Formula & System & Method & Result \\
\hline
L12 MgPt$_{3}$ & - & PBEsol with spin–orbit coupling & energy below which phonons contribute half of the electrical resistivity at 77 K 13 meV \\
α-Ga$_{4}$GeO$_{8}$ & at T = 300 K & DFT (r2SCAN) & median phonon group velocity (heat-carrying modes, κ$_{max}$ direction) 2.9 km s⁻¹; median lifetime of heat-carrying phonons along the direction of highest thermal conductivity 8.5 ps \\